DFT results

| compound | space group | system | theory | remark | result |
|---|---|---|---|---|---|
| Ag₃Cu₃Sn₂ | Pm | - | DFT (PBEsol) | - | min. Cu–1NN distance 2.702 Å; maximum first-shell Cu–neighbour separation r_max 2.968 Å |
| B2 YCu | - | - | LAK | - | cell volume per atom 22 Å³/atom |
| PbZnTe₂ | P3m1 | - | DFT-LDA | - | electronic DOS in a window of about ±0.4 eV centered on the Fermi energy 0.183 states/eV per atom |
| ScInN2 | C2/m | +1.6% biaxial strain in the (001) plane | r²SCAN+rVV10 | - | electron effective mass m* 0.18 m0 |
| Ge₅Si₉ | C2 | +0.8% biaxial strain in the (001) plane | GFN1-xTB (tight binding) | doubtful: the gap is so narrow that the bands may be inverted | electron effective mass m* 0.35 m0 |
| FeCo₉ | Amm2 | - | EAM (force field) | - | G_VRH 60.84 GPa; E_VRH 164.2 GPa |
| ordered MgSn₀.₅Si₀.₅N₂ | I4̄ | at 8 GPa | DFT (PBEsol) | - | cell volume per atom 12 Å³/atom |
| ordered In₀.₂₅Ga₀.₂₅Al₀.₅N | I4̄ | at 5 GPa | DFT (PBEsol) | without LO-TO splitting | highest-frequency Γ mode without LO–TO splitting 732 1/cm |
| Hf3SnO8 | I-42m | - | r²SCAN+SOC | - | directionally averaged hole effective mass (harmonic mean) 1.605 m0 |
| Ca₂Hg₂CTe | P6̄ | - | DFT (PBE) | - | cell volume per atom 25 Å³/atom |
| ZrSnTe₄ | P3̄m1 | - | DFT-LDA | - | cell volume per atom 30 Å³/atom |
| ScCl₃ | R3̄ | +1.5% biaxial strain in the (0001) plane | PBE+D3(BJ) | doubtful | electron effective mass m* 5.09 m0 |